DFT results

CaZnAsCl in #166 by PET-OMAD-S+D3(BJ) (machine-learned potential) (remark: without LO-TO splitting) => ω_max(Γ) 281 cm^-1
Ta2Pd4Au3 in C2/m by DFT-PBEsol (remark: without LO-TO splitting) => ω_max(Γ) 201 cm^-1
V₈Mo₃ in #12 by DFT-PBEsol (remark: without LO-TO splitting) => ω_max(Γ) 288 cm^-1
Ca₂RhF₈ in #12 by SevenNet-l3i5 (machine-learned potential) (remark: without LO-TO splitting) => ω_max(Γ) 609 cm^-1
TiMoN in #129 by PET-MAD-S 1.6 (machine-learned potential) (remark: without LO-TO splitting) => ω_max(Γ) 647 cm^-1
MgAg₂TiS₄ in #82 by DFT-PBEsol (remark: without LO-TO splitting) => ω_max(Γ) 405 cm^-1
Fe₂PdNi in #139 by MACE-MPA-0 (machine-learned potential) (remark: without LO-TO splitting) => ω_max(Γ) 232 cm^-1
MgScPt in #189 by PET-OMat-S (machine-learned potential) (remark: without LO-TO splitting) => ω_max(Γ) 324 cm^-1
Sn₃Te₂S₂ in #12 by rev-vdW-DF2 (remark: without LO-TO splitting) => ω_max(Γ) 230 cm^-1
SnPtS2Se2 in C2/m by PET-OMat-S+D3(BJ) (machine-learned potential) (remark: doubtful: it relaxed to a cell whose proportions differ from the given one's by over 8%; without LO-TO splitting) => ω_max(Γ) 328 cm^-1
TiRuFeAl in #216 by DFT-r2SCAN (remark: without LO-TO splitting) => ω_max(Γ) 334 cm^-1
TiCo₅ in #65 by MEAM (force field) (remark: doubtful: it relaxed to a cell whose proportions differ from the given one's by over 8%; without LO-TO splitting) => ω_max(Γ) 292 cm^-1
V2FeNiSn2 in I-42d by MACE-MPA-0 (machine-learned potential) (remark: without LO-TO splitting) => ω_max(Γ) 254 cm^-1
Sc3Rh2In3 in P-62m by PET-OMAD-S (machine-learned potential) (remark: without LO-TO splitting) => ω_max(Γ) 235 cm^-1
PbSn₄SeTe₄ in #139 by DFT-PBEsol (remark: without LO-TO splitting) => ω_max(Γ) 118 cm^-1
BaScAu in #129 by DFT-PBEsol (remark: without LO-TO splitting) => ω_max(Γ) 221 cm^-1
Rh₃NiGa₂ in #123 by DFT-PBEsol (remark: without LO-TO splitting) => ω_max(Γ) 237 cm^-1
CuInSn in #129 by MACE-MPA-0 (machine-learned potential) (remark: without LO-TO splitting) => ω_max(Γ) 131 cm^-1
MnCo₄ in #87 by DFT-PBEsol (remark: doubtful; without LO-TO splitting) => ω_max(Γ) 255 cm^-1
Sr₆RhSb₂ in #189 by PET-OMAD-S (machine-learned potential) (remark: without LO-TO splitting) => ω_max(Γ) 152 cm^-1
BaIr₂GaSn in #129 by MACE-MPA-0 (machine-learned potential) (remark: without LO-TO splitting) => ω_max(Γ) 177 cm^-1
RuRhZnSn in #216 by DFT-PBEsol (remark: without LO-TO splitting) => ω_max(Γ) 211 cm^-1
Nb₂Sn in #139 by DFT-PBEsol (remark: without LO-TO splitting) => ω_max(Γ) 214 cm^-1
Ga₂Al₂NP₃ in #8 by DFT-PBEsol (remark: without LO-TO splitting) => ω_max(Γ) 573 cm^-1
TaAu₂Cu in #99 by PET-OMAD-S (machine-learned potential) (remark: without LO-TO splitting) => ω_max(Γ) 211 cm^-1
Cu₂HgSiS₄ in #121 by DFT-PBEsol (remark: without LO-TO splitting) => ω_max(Γ) 499 cm^-1
Rh8Co in I4/mmm by DFT-PBEsol (remark: not the ground state; without LO-TO splitting) => ω_max(Γ) 241 cm^-1
AuZn₂Ga in #123 by vdW-DF2 (remark: doubtful: it relaxed to a cell whose proportions differ from the given one's by over 8%; without LO-TO splitting) => ω_max(Γ) 180 cm^-1
MgLa₂NbO₆ in #148 by DFT-PBEsol (remark: without LO-TO splitting) => ω_max(Γ) 703 cm^-1
ScIrCoSn in #216 by DFT-PBEsol (remark: without LO-TO splitting) => ω_max(Γ) 257 cm^-1
Ba₂AgCu in #160 by PET-OMat-S (machine-learned potential) (remark: without LO-TO splitting) => ω_max(Γ) 138 cm^-1
Hf₂TaMoSi₂ in #31 by DFT-PBEsol (remark: without LO-TO splitting) => ω_max(Γ) 413 cm^-1